B3LYP-D4/C-PCM with 12 explicit outer waters run on aqueous [MoO2F4]²⁻, octahedral, singlet finished: av. Mo–F bond distance = 2.024 Å, mean bond length ⟨Mo–O_oxo⟩ = 1.706 Å, number of H-bonds donated by the solute to the outer waters = 0.00, H-bond count with outer waters (solute as acceptor) = 7